Computed values

TPSS run on zinc-blende BeO (remark: doubtful: it includes the strain energy of another functional's geometry) finished: energy relative to the P42/mnm structure = -12.18 meV/atom